First-principles data

formula  symmetry  method  shear modulus [GPa]  Young's modulus [GPa]
iridium indium boride Ir3InB2  P-62m  DFT (r2SCAN)  96  257
Ga4SnSb2Te  I-42m  r²SCAN+rVV10  31  76
BiCu3Fe4O12  R-3  DFT (r2SCAN)  100  257
manganese cobalt phosphide MnCoP2  Pmc21  DFT (r2SCAN)  127  302
tantalum oxide Ta2O3  P4/m  r²SCAN+rVV10  110  286
Y-Co-Cu compound YCo2Cu3  Cmmm  DFT (r2SCAN)  54  143
barium manganese iron fluoride BaMn3FeF11  P63  DFT (r2SCAN)  19  53
calcium magnesium vanadium oxide CaMg6V5O12  Cm  r²SCAN+U  116  282
chromium iron phosphide Cr2FeP3  P21/c  DFT (r2SCAN)  112  268
Mg2Be(CN2)3  Pc  r²SCAN+rVV10  33  89
nickel tantalum nitride NiTaN2  C2/m  DFT (r2SCAN)  62  170
MgPo  F-43m  r²SCAN+rVV10  11  30
Mn-Rh-Ga compound MnRhGa  P3m1  DFT (r2SCAN)  64  168
PtAs2O6  P-31m  DFT (r2SCAN)  69  183
BaGeBi2  I-42d  r²SCAN+rVV10  7  20
NiTe7O15  P1  r²SCAN+rVV10  21  52